crystal & system & method & remark & result \\
\hline
a-Ga-Zn-O (cation ratio Ga:Zn = 5:1) & O atom (neighbours Ga at 1.85 Å (which has 4 O), Ga at 1.85 Å (4 O), Ga at 1.89 Å (5 O)), quenched, defect-free, sample ID 8, 1 eV broadening applied, energy calibrant: measured ZnO peak & r2SCAN with a full core hole & not checked against measurements; a learned potential made the glass & peak absorption cross section at the oxygen K edge (1st peak out of 3) 1.33 Mb; oxygen K-edge photoabsorption cross section at peak 2 of 3 1.03 Mb; σ$_{peak}$ (O K-edge XAS, peak 3 of 3) 0.48 Mb \\
amorphous indium gallium zinc oxide with an atomic ratio of In:Ga:Zn = 3:1:1 & O atom (of a hydroxyl; neighbours Zn at 1.96 Å (which has 4 O), Zn at 2.06 Å (4 O), In at 2.22 Å (6 O); H at 0.984 Å; 0.98 Å from the defect) at interstitial H (charge +1; as a hydroxyl; nearest metals Zn at 2.4 Å, Zn at 2.4 Å, In at 2.7 Å, In at 2.9 Å and Ga at 3.0 Å), smeared by 1 eV, energy axis anchored to the peak position measured for ZnO & LAK with a full core hole on r2SCAN geometries & not checked against measurements; a learned potential made the glass & peak absorption cross section at the oxygen K edge (1st peak out of 3) 1.06 Mb; oxygen K-edge photoabsorption cross section at peak 2 of 3 1.54 Mb; σ$_{peak}$ (O K-edge XAS, peak 3 of 3) 0.46 Mb \\
amorphous In2O3 & O atom (neighbours In at 2.07 Å (which has 5 O), In at 2.12 Å (6 O), In at 2.15 Å (6 O); 2.21 Å from the defect) at an O vacancy (charge +2; the missing O was bonded to 3 In; nearest metals In at 2.0 Å, In at 2.1 Å, In at 2.2 Å, In at 3.4 Å and In at 3.6 Å), 1 eV broadening, energy scale calibrated to ZnO's measured peak & r2SCAN with half a core hole & not checked against measurements; a learned potential made the glass & peak absorption cross section at the oxygen K edge (1st peak out of 2) 1.30 Mb; oxygen K-edge photoabsorption cross section at peak 2 of 2 1.00 Mb \\
amorphous InGaZnO4 (cooled at 3 K/ps) & O atom (neighbours Ga at 1.88 Å (which has 4 O), Ga at 1.90 Å (5 O), In at 2.10 Å (5 O)), defect-free, quenched sample 5, 1 eV broadening, energy scale calibrated to ZnO's measured peak & r2SCAN with half a core hole & not checked against measurements; a learned potential made the glass & peak absorption cross section at the oxygen K edge (1st peak out of 2) 1.39 Mb; oxygen K-edge photoabsorption cross section at peak 2 of 2 0.92 Mb \\
amorphous indium gallium zinc oxide with an atomic ratio of In:Ga:Zn = 2:1:2 & O atom (neighbours Ga at 1.98 Å (which has 5 O), Zn at 2.00 Å (4 O), In at 2.10 Å (5 O), Zn at 2.13 Å (5 O)), quenched, defect-free, sample ID 6, 1 eV broadening applied, energy calibrant: measured ZnO peak & r2SCAN with a full core hole & not checked against measurements; a learned potential made the glass & peak absorption cross section at the oxygen K edge (1st peak out of 3) 1.15 Mb; oxygen K-edge photoabsorption cross section at peak 2 of 3 0.66 Mb; σ$_{peak}$ (O K-edge XAS, peak 3 of 3) 0.38 Mb \\
amorphous indium gallium zinc oxide with an atomic ratio of In:Ga:Zn = 1:1:2 & O atom (neighbours Ga at 1.87 Å (which has 4 O), In at 2.09 Å (5 O), In at 2.21 Å (7 O), Zn at 2.44 Å (5 O)), quenched, defect-free, sample ID 5, 1 eV broadening applied, energy calibrant: measured ZnO peak & r2SCAN with a full core hole & not checked against measurements; a learned potential made the glass & peak absorption cross section at the oxygen K edge (1st peak out of 2) 0.61 Mb; oxygen K-edge photoabsorption cross section at peak 2 of 2 0.99 Mb \\
a-Ga-Zn-O (cation ratio Ga:Zn = 2:1) & O atom (neighbours Ga at 1.79 Å (which has 4 O), Zn at 1.90 Å (4 O), Ga at 1.96 Å (5 O)), quenched, defect-free, sample ID 1, 1 eV broadening applied, energy calibrant: measured ZnO peak & r2SCAN with half a core hole & not checked against measurements; a learned potential made the glass & peak absorption cross section at the oxygen K edge (1st peak out of 4) 0.98 Mb; oxygen K-edge photoabsorption cross section at peak 2 of 4 0.81 Mb; σ$_{peak}$ (O K-edge XAS, peak 3 of 4) 1.09 Mb; peak absorption cross section σ$_{peak}$ at the oxygen K edge (4th peak out of 4) 0.75 Mb \\
a-Ga-Zn-O (cation ratio Ga:Zn = 1:1) & O atom (neighbours Ga at 1.91 Å (which has 5 O), Zn at 1.98 Å (4 O), Zn at 2.00 Å (5 O), Zn at 2.02 Å (4 O)), quenched, defect-free, sample ID 8, 1 eV broadening applied, energy calibrant: measured ZnO peak & r2SCAN with a full core hole & not checked against measurements; a learned potential made the glass & peak absorption cross section at the oxygen K edge (1st peak out of 3) 0.99 Mb; oxygen K-edge photoabsorption cross section at peak 2 of 3 0.92 Mb; σ$_{peak}$ (O K-edge XAS, peak 3 of 3) 0.61 Mb \\
a-Ga-Zn-O (cation ratio Ga:Zn = 1:5) & O atom (neighbours Ga at 1.88 Å (which has 4 O), Zn at 1.96 Å (4 O), Zn at 2.09 Å (4 O), Zn at 2.18 Å (4 O); 2.66 Å from the defect) at an O vacancy (charge +2; the missing O was bonded to 1 Ga and 2 Zn; nearest metals Zn at 2.3 Å, Zn at 2.6 Å, Zn at 2.7 Å, Zn at 2.7 Å and Ga at 3.1 Å), smeared by 1 eV, energy axis anchored to the peak position measured for ZnO & LAK with a full core hole on r2SCAN geometries & not checked against measurements; a learned potential made the glass; includes a lasting rearrangement of the glass & peak absorption cross section at the oxygen K edge (1st peak out of 3) 1.00 Mb; oxygen K-edge photoabsorption cross section at peak 2 of 3 0.86 Mb; σ$_{peak}$ (O K-edge XAS, peak 3 of 3) 0.56 Mb \\
amorphous indium gallium zinc oxide with an atomic ratio of In:Ga:Zn = 1:4:1 & O atom (neighbours Ga at 1.79 Å (which has 4 O), Ga at 1.84 Å (5 O), Ga at 2.08 Å (6 O)), quenched, defect-free, sample ID 1, 1 eV broadening applied, energy calibrant: measured ZnO peak & r2SCAN with a full core hole & not checked against measurements; a learned potential made the glass & peak absorption cross section at the oxygen K edge (1st peak out of 2) 1.03 Mb; oxygen K-edge photoabsorption cross section at peak 2 of 2 1.05 Mb \\
amorphous Ga2O3 & O atom (neighbours Ga at 1.83 Å (which has 4 O), Ga at 1.94 Å (5 O), Ga at 2.09 Å (5 O); 1.63 Å from the defect) at an O vacancy (charge +2; the missing O was bonded to 3 Ga; nearest metals Ga at 1.9 Å, Ga at 1.9 Å, Ga at 2.0 Å, Ga at 3.1 Å and Ga at 3.2 Å), 1 eV broadening, energy scale calibrated to ZnO's measured peak & r2SCAN with a full core hole & not checked against measurements; a learned potential made the glass & peak absorption cross section at the oxygen K edge (1st peak out of 2) 1.63 Mb; oxygen K-edge photoabsorption cross section at peak 2 of 2 0.76 Mb \\
a-In-Zn-O (cation ratio In:Zn = 1:1) & O atom (neighbours Zn at 1.97 Å (which has 4 O), In at 2.09 Å (4 O), In at 2.16 Å (6 O), Zn at 2.23 Å (4 O); 2.84 Å from the defect) at an O vacancy (charge 0; the missing O was bonded to 3 In; nearest metals In at 2.0 Å, In at 2.3 Å, In at 2.6 Å, Zn at 3.2 Å and Zn at 3.3 Å), smeared by 1 eV, energy axis anchored to the peak position measured for ZnO & LAK with a full core hole on r2SCAN geometries & not checked against measurements; a learned potential made the glass; it may ionize in a larger cell & peak absorption cross section at the oxygen K edge (1st peak out of 4) 0.98 Mb; oxygen K-edge photoabsorption cross section at peak 2 of 4 0.55 Mb; σ$_{peak}$ (O K-edge XAS, peak 3 of 4) 0.47 Mb; peak absorption cross section σ$_{peak}$ at the oxygen K edge (4th peak out of 4) 0.39 Mb \\
a-In-Ga-O (cation ratio In:Ga = 3:1) & O atom (neighbours Ga at 1.90 Å (which has 6 O), In at 2.15 Å (5 O), In at 2.29 Å (6 O)), quenched, defect-free, sample ID 6, 1 eV broadening applied, energy calibrant: measured ZnO peak & r2SCAN with half a core hole & not checked against measurements; a learned potential made the glass & peak absorption cross section at the oxygen K edge (1st peak out of 3) 0.79 Mb; oxygen K-edge photoabsorption cross section at peak 2 of 3 0.83 Mb; σ$_{peak}$ (O K-edge XAS, peak 3 of 3) 0.97 Mb \\
amorphous In-Ga-Zn oxide (In:Ga:Zn = 3:2:1) & O atom (neighbours Ga at 1.84 Å (which has 4 O), Ga at 1.86 Å (4 O), Zn at 2.13 Å (4 O), In at 2.62 Å (6 O)), defect-free, quenched sample 3, 1 eV broadening, energy scale calibrated to ZnO's measured peak & LAK with a full core hole on r2SCAN geometries & not checked against measurements; a learned potential made the glass & peak absorption cross section at the oxygen K edge (1st peak out of 2) 1.18 Mb; oxygen K-edge photoabsorption cross section at peak 2 of 2 0.45 Mb \\
a-Ga-Zn-O (cation ratio Ga:Zn = 1:2) & O atom (neighbours Ga at 1.85 Å (which has 4 O), Zn at 1.97 Å (3 O), Zn at 2.06 Å (3 O), Zn at 2.09 Å (5 O); 2.75 Å from the defect) at an O vacancy (charge 0; the missing O was bonded to 1 Ga and 2 Zn; nearest metals Ga at 1.5 Å, Zn at 1.6 Å, Zn at 2.0 Å, Ga at 3.1 Å and Zn at 3.6 Å), smeared by 1 eV, energy axis anchored to the peak position measured for ZnO & LAK with a full core hole on r2SCAN geometries & not checked against measurements; a learned potential made the glass & peak absorption cross section at the oxygen K edge (1st peak out of 2) 0.92 Mb; oxygen K-edge photoabsorption cross section at peak 2 of 2 0.55 Mb \\
amorphous indium gallium zinc oxide with an atomic ratio of In:Ga:Zn = 3:1:2 & O atom (of a hydroxyl; neighbours Zn at 2.08 Å (which has 5 O), In at 2.16 Å (6 O); H at 0.976 Å; 0.98 Å from the defect) at interstitial H (charge +1; as a hydroxyl; nearest metals In at 2.4 Å, In at 2.4 Å, Ga at 2.4 Å, Zn at 2.6 Å and Zn at 3.2 Å), smeared by 1 eV, energy axis anchored to the peak position measured for ZnO & LAK with a full core hole on r2SCAN geometries & not checked against measurements; a learned potential made the glass & peak absorption cross section at the oxygen K edge (1st peak out of 3) 1.41 Mb; oxygen K-edge photoabsorption cross section at peak 2 of 3 0.78 Mb; σ$_{peak}$ (O K-edge XAS, peak 3 of 3) 0.56 Mb \\
amorphous In-Ga-Zn oxide (In:Ga:Zn = 1:3:6) & O atom (neighbours Ga at 1.85 Å (which has 4 O), Zn at 2.01 Å (3 O), Zn at 2.07 Å (5 O), Ga at 2.13 Å (5 O); 2.76 Å from the defect) at an O vacancy (charge 0; the missing O was bonded to 1 Ga and 3 Zn; nearest metals Zn at 1.7 Å, Zn at 1.7 Å, Zn at 1.9 Å, Ga at 2.1 Å and Ga at 3.3 Å), 1 eV broadening, energy scale calibrated to ZnO's measured peak & r2SCAN with a full core hole & not checked against measurements; a learned potential made the glass & peak absorption cross section at the oxygen K edge (1st peak out of 3) 1.01 Mb; oxygen K-edge photoabsorption cross section at peak 2 of 3 0.92 Mb; σ$_{peak}$ (O K-edge XAS, peak 3 of 3) 0.37 Mb \\
a-In-Ga-O (cation ratio In:Ga = 1:2) & O atom (neighbours Ga at 1.85 Å (which has 5 O), Ga at 1.93 Å (5 O), In at 2.18 Å (5 O)), quenched, defect-free, sample ID 1, 1 eV broadening applied, energy calibrant: measured ZnO peak & r2SCAN with a full core hole & not checked against measurements; a learned potential made the glass & peak absorption cross section at the oxygen K edge (1st peak out of 3) 1.20 Mb; oxygen K-edge photoabsorption cross section at peak 2 of 3 0.49 Mb; σ$_{peak}$ (O K-edge XAS, peak 3 of 3) 0.48 Mb \\
amorphous indium gallium zinc oxide with an atomic ratio of In:Ga:Zn = 2:1:3 & O atom (neighbours Ga at 1.85 Å (which has 4 O), Ga at 1.86 Å (5 O), Zn at 1.91 Å (4 O)), quenched, defect-free, sample ID 1, 1 eV broadening applied, energy calibrant: measured ZnO peak & LAK with a full core hole on r2SCAN geometries & not checked against measurements; a learned potential made the glass & peak absorption cross section at the oxygen K edge (1st peak out of 4) 1.24 Mb; oxygen K-edge photoabsorption cross section at peak 2 of 4 0.75 Mb; σ$_{peak}$ (O K-edge XAS, peak 3 of 4) 0.62 Mb; peak absorption cross section σ$_{peak}$ at the oxygen K edge (4th peak out of 4) 0.44 Mb \\
amorphous indium gallium zinc oxide with an atomic ratio of In:Ga:Zn = 2:2:1 & O atom (neighbours Ga at 1.83 Å (which has 4 O), Zn at 1.92 Å (4 O), In at 2.07 Å (5 O)), quenched, defect-free, sample ID 7, 1 eV broadening applied, energy calibrant: measured ZnO peak & r2SCAN with half a core hole & not checked against measurements; a learned potential made the glass & peak absorption cross section at the oxygen K edge (1st peak out of 2) 1.29 Mb; oxygen K-edge photoabsorption cross section at peak 2 of 2 0.61 Mb \\
amorphous In-Zn oxide (In:Zn = 1:5) & O atom (neighbours Zn at 1.91 Å (which has 4 O), In at 2.08 Å (6 O), In at 2.13 Å (6 O)), defect-free, quenched sample 5, 1 eV broadening, energy scale calibrated to ZnO's measured peak & LAK with a full core hole on r2SCAN geometries & not checked against measurements; a learned potential made the glass & peak absorption cross section at the oxygen K edge (1st peak out of 3) 0.87 Mb; oxygen K-edge photoabsorption cross section at peak 2 of 3 0.89 Mb; σ$_{peak}$ (O K-edge XAS, peak 3 of 3) 0.35 Mb \\
a-In-Zn-O (cation ratio In:Zn = 5:1) & O atom (neighbours In at 2.05 Å (which has 4 O), In at 2.15 Å (5 O), In at 2.25 Å (5 O), In at 2.38 Å (6 O); 2.63 Å from the defect) at an O vacancy (charge +2; the missing O was bonded to 2 In and 2 Zn; nearest metals Zn at 2.3 Å, In at 2.4 Å, In at 2.4 Å, Zn at 2.7 Å and In at 3.8 Å), smeared by 1 eV, energy axis anchored to the peak position measured for ZnO & LAK with a full core hole on r2SCAN geometries & not checked against measurements; a learned potential made the glass & peak absorption cross section at the oxygen K edge (1st peak out of 3) 1.01 Mb; oxygen K-edge photoabsorption cross section at peak 2 of 3 0.50 Mb; σ$_{peak}$ (O K-edge XAS, peak 3 of 3) 0.62 Mb \\
amorphous indium gallium zinc oxide with an atomic ratio of In:Ga:Zn = 2:3:1 & O atom (neighbours Ga at 1.76 Å (which has 3 O), In at 2.06 Å (6 O), Zn at 2.17 Å (5 O); 3.11 Å from the defect) at an O vacancy (charge +2; the missing O was bonded to 2 In and 2 Ga; nearest metals Ga at 2.4 Å, In at 2.5 Å, Ga at 2.6 Å, In at 2.9 Å and In at 3.6 Å), smeared by 1 eV, energy axis anchored to the peak position measured for ZnO & LAK with a full core hole on r2SCAN geometries & not checked against measurements; a learned potential made the glass & peak absorption cross section at the oxygen K edge (1st peak out of 5) 0.40 Mb; oxygen K-edge photoabsorption cross section at peak 2 of 5 0.76 Mb; σ$_{peak}$ (O K-edge XAS, peak 3 of 5) 0.76 Mb; peak absorption cross section σ$_{peak}$ at the oxygen K edge (4th peak out of 5) 0.79 Mb; peak absorption cross section σ$_{peak}$ at the oxygen K edge (5th peak out of 5) 0.44 Mb \\
amorphous In-Zn oxide (In:Zn = 2:1) & O atom (neighbours Zn at 1.90 Å (which has 5 O), In at 2.09 Å (5 O), In at 2.13 Å (6 O), In at 2.25 Å (6 O)), defect-free, quenched sample 6, 1 eV broadening, energy scale calibrated to ZnO's measured peak & LAK with a full core hole on r2SCAN geometries & not checked against measurements; a learned potential made the glass & peak absorption cross section at the oxygen K edge (1st peak out of 2) 0.89 Mb; oxygen K-edge photoabsorption cross section at peak 2 of 2 0.91 Mb \\
amorphous In-Ga-Zn oxide (In:Ga:Zn = 10:1:1) & O atom (of a hydroxyl; neighbours Zn at 2.00 Å (which has 5 O), In at 2.24 Å (6 O), In at 2.32 Å (6 O); H at 0.990 Å; 0.99 Å from the defect) at interstitial H (charge +1; as a hydroxyl; nearest metals Zn at 2.5 Å, In at 2.8 Å, In at 2.9 Å, In at 3.0 Å and In at 3.0 Å), 1 eV broadening, energy scale calibrated to ZnO's measured peak & LAK with a full core hole on r2SCAN geometries & not checked against measurements; a learned potential made the glass; the structure isn't a minimum in HSE06; includes a lasting rearrangement of the glass & peak absorption cross section at the oxygen K edge (1st peak out of 2) 0.82 Mb; oxygen K-edge photoabsorption cross section at peak 2 of 2 1.31 Mb \\
amorphous indium gallium zinc oxide with an atomic ratio of In:Ga:Zn = 1:2:1 & O atom (neighbours Ga at 1.88 Å (which has 4 O), In at 2.07 Å (4 O), Zn at 2.09 Å (4 O), Ga at 2.11 Å (5 O); 2.47 Å from the defect) at an O vacancy (charge +2; the missing O was bonded to 2 In, 1 Ga and 1 Zn; nearest metals Ga at 2.1 Å, In at 2.3 Å, Zn at 2.6 Å, In at 3.1 Å and Zn at 3.3 Å), smeared by 1 eV, energy axis anchored to the peak position measured for ZnO & r2SCAN with half a core hole & not checked against measurements; a learned potential made the glass & peak absorption cross section at the oxygen K edge (1st peak out of 4) 1.20 Mb; oxygen K-edge photoabsorption cross section at peak 2 of 4 1.14 Mb; σ$_{peak}$ (O K-edge XAS, peak 3 of 4) 0.71 Mb; peak absorption cross section σ$_{peak}$ at the oxygen K edge (4th peak out of 4) 0.42 Mb \\
amorphous indium gallium zinc oxide with an atomic ratio of In:Ga:Zn = 1:3:2 & O atom (of a hydroxyl; neighbours Zn at 2.01 Å (which has 4 O), In at 2.21 Å (5 O), Zn at 2.23 Å (4 O); H at 0.971 Å; 0.97 Å from the defect) at interstitial H (charge +1; as a hydroxyl; nearest metals Zn at 2.4 Å, In at 2.5 Å, Zn at 2.6 Å, Ga at 2.8 Å and Zn at 3.5 Å), smeared by 1 eV, energy axis anchored to the peak position measured for ZnO & LAK with a full core hole on r2SCAN geometries & not checked against measurements; a learned potential made the glass & peak absorption cross section at the oxygen K edge (1st peak out of 3) 1.35 Mb; oxygen K-edge photoabsorption cross section at peak 2 of 3 0.67 Mb; σ$_{peak}$ (O K-edge XAS, peak 3 of 3) 0.68 Mb \\
amorphous indium gallium zinc oxide with an atomic ratio of In:Ga:Zn = 4:2:3 & O atom (neighbours Ga at 1.86 Å (which has 4 O), Zn at 1.99 Å (4 O), In at 2.12 Å (6 O), Zn at 2.13 Å (4 O)), quenched, defect-free, sample ID 6, 1 eV broadening applied, energy calibrant: measured ZnO peak & LAK with a full core hole on r2SCAN geometries & not checked against measurements; a learned potential made the glass & peak absorption cross section at the oxygen K edge (1st peak out of 3) 1.08 Mb; oxygen K-edge photoabsorption cross section at peak 2 of 3 1.09 Mb; σ$_{peak}$ (O K-edge XAS, peak 3 of 3) 0.39 Mb \\
a-In-Zn-O (cation ratio In:Zn = 1:3) & O atom (of a hydroxyl; neighbours Zn at 2.01 Å (which has 4 O), Zn at 2.01 Å (5 O), Zn at 2.04 Å (4 O); H at 0.971 Å; 0.97 Å from the defect) at interstitial H (charge +1; as a hydroxyl; nearest metals Zn at 2.2 Å, Zn at 2.3 Å, Zn at 2.5 Å, Zn at 2.7 Å and Zn at 2.7 Å), smeared by 1 eV, energy axis anchored to the peak position measured for ZnO & r2SCAN with a full core hole & not checked against measurements; a learned potential made the glass & peak absorption cross section at the oxygen K edge (1st peak out of 2) 1.22 Mb; oxygen K-edge photoabsorption cross section at peak 2 of 2 0.52 Mb \\
a-In-Zn-O (cation ratio In:Zn = 1:2) & O atom (neighbours Zn at 1.95 Å (which has 4 O), In at 2.09 Å (6 O), Zn at 2.18 Å (5 O), In at 2.19 Å (5 O)), quenched, defect-free, sample ID 4, 1 eV broadening applied, energy calibrant: measured ZnO peak & LAK with a full core hole on r2SCAN geometries & not checked against measurements; a learned potential made the glass & peak absorption cross section at the oxygen K edge (1st peak out of 2) 0.85 Mb; oxygen K-edge photoabsorption cross section at peak 2 of 2 0.81 Mb \\
amorphous indium gallium zinc oxide with an atomic ratio of In:Ga:Zn = 5:1:6 & O atom (neighbours Zn at 2.00 Å (which has 4 O), Zn at 2.03 Å (4 O), In at 2.18 Å (6 O), In at 2.40 Å (6 O)), quenched, defect-free, sample ID 6, 1 eV broadening applied, energy calibrant: measured ZnO peak & r2SCAN with a full core hole & not checked against measurements; a learned potential made the glass & peak absorption cross section at the oxygen K edge (1st peak out of 3) 1.26 Mb; oxygen K-edge photoabsorption cross section at peak 2 of 3 0.75 Mb; σ$_{peak}$ (O K-edge XAS, peak 3 of 3) 0.36 Mb \\
a-In-Ga-O (cation ratio In:Ga = 1:5) & mean spectrum of 8 random O atoms, quenched, defect-free, sample ID 2, 1 eV broadening applied, energy calibrant: measured ZnO peak & r2SCAN with a full core hole & not checked against measurements; a learned potential made the glass & peak absorption cross section at the oxygen K edge (1st peak out of 2) 1.18 Mb; oxygen K-edge photoabsorption cross section at peak 2 of 2 0.80 Mb \\